At the transition-state theory on HSE06-D3(BJ)//r2SCAN+rVV10 level, the reaction O-H* + Si2H6 → O-SiH2(SiH3)* + H2 on amorphous SiO2 with 4.1 OH/nm² (1.45 nm² cell, gas at 10 Pa) (remark: not checked against measurements; one patch of a glass that a learned potential made; the slab has a lower form) shows a log10 k in s⁻¹ for the product desorption step at 250 °C of 12.3. At the RPBE level, W at the (11-23)[1-100] symmetric tilt grain boundary of hcp Ru (one solute atom per 0.83 nm²) (remark: only its sign in r2SCAN was checked against measurements) shows a solute-induced change in the work of separation per solute atom in the Rice-Wang model, solute staying where cleavage leaves it (negative = embrittling) of 0.61 eV. At the r²SCAN level, a Ga atom (bonded to 4 O; 3.92 Å from the defect) at an O vacancy holding one H (charge -1; as H on metal; the missing O was bonded to 1 Ga and 3 Zn; nearest metals Ga at 1.7 Å, Zn at 1.8 Å, Zn at 2.1 Å, Ga at 3.7 Å and In at 3.7 Å) in underdense amorphous InGaZnO4 of density 4.75 g/cm³ (remark: not checked against measurements; a learned potential made the glass; it may ionize in a larger cell; metals trap two of the electrons, and in HSE06 such forms are almost never as stable as charge +1; without the cell's charged background, about 0.2 eV higher per unit of positive charge; with the core hole its sign may differ) shows an initial-state Ga 1s core-level binding energy shift relative to the Ga average in the defect-free film of -0.48 eV and an initial-state Ga 1s core-level binding energy shift relative to the same atom in the defect-free structure of 0.08 eV. According to rev-vdW-DF2//r2SCAN+rVV10, the reaction H* + H* → H2(g) (recombinative desorption) at neighbouring atoms of two dimers in one row (Si-H and Si-H) on H-terminated Si(001)-(2×1) with a subsurface Ga neighbour (one atom, just below the reaction site) (2.36 nm² cell) (remark: r2SCAN+rVV10 missed its lab check on barriers) has a ΔE‡ of 1.85 eV and a backward barrier from the adsorbed products of 0.45 eV. At the rev-vdW-DF2 level, HCO(ads) → CO(ads) + H(ads) on the Mo(110) surface (remark: not checked against measurements) shows an energy of reaction with all species adsorbed separately of -0.12 eV. According to r2SCAN+rVV10, a free-standing (110)-oriented film of polar orthorhombic HfO2 (Pmn21, 5 cation layers thick) (indexed on a 3.4 × 5.1 × 3.8 Å cell, with 2 H2O taken up on each face per 47 Å² cell) (remark: not checked against measurements) has an in-plane surface stress τ in the direction of the 7.23 Å cell vector (positive in tension) of 1.30 N/m, a surface stress perpendicular to the 7.23 Å cell edge (tensile positive) of 2.41 N/m and an absolute shear surface stress along the 7.23 Å lattice vector of 1.03 N/m. According to HSE06-D3(BJ)//r2SCAN+rVV10, the reaction B2H6(g) → BH3* + BH3(g) (dissociative adsorption) at two neighbouring top atoms (bare Si and bare Si) on otherwise H-covered Si(111) (1.15 nm² cell) (remark: r2SCAN+rVV10 missed its lab check on barriers; a lower path may exist; the products lie above the transition state; the saddle covers only part of the step) has a forward reaction barrier from the adsorbed state of 0.45 eV, an ETS relative to separated reactants of 0.09 eV and an overall energy barrier including desorption (largest rise from any state to a later one) of 1.25 eV.